Computed values

Ge6NbV2 (space group C222) by revTPSS -> DOS within ~0.2 eV of E_F 0.551 states/eV per atom